Calculated properties

compound & system & method & remark & result \\
\hline
polar o-ZrO₂ with 12.5% of the cations replaced by Sc and 3.12% of the O sites left vacant as compensation & coherent with the (001) plane of the polar phase at +2% biaxial strain, in its own most stable orientation, one SQS supercell (Zr₂₈Sc₄O₆₂) & DFT (r2SCAN) & not checked against measurements & shortest edge length of the pseudo-cubic unit cell 5.021 Å; intermediate pseudocubic lattice parameter 5.175 Å; maximum pseudocubic lattice parameter 5.356 Å \\
bond scission in SiCl₂I* yielding SiCl₂* + I* on Si-terminated HfSi(210) (axes chosen so that b < c < a) & - & rev-vdW-DF2 & not checked against measurements & reaction energy for separately adsorbed reactants and products -0.22 eV \\